Simulation summary

cubic KRaLaWO6 (space group F-43m); DFT-HSE06; theoretical band gap E_g: 3.92 eV